Calculated properties

Compound & System & Method & Interatomic separation r(Be-As) for the 4 As atoms closest to Be [angstrom] \\
\hline
InAs & $\mathrm{Be_{In}}$ center, charge state -1 & PBEsol & 2.33 \\